{"formula": "O1 Sc2 Sn1", "sg": "Pnma", "xc": "r2SCAN meta-GGA", "elastic stiffness constant C44 [GPa]": 37.6, "elastic stiffness constant C55 [GPa]": 33.4, "elastic stiffness constant C66 [GPa]": 48.8}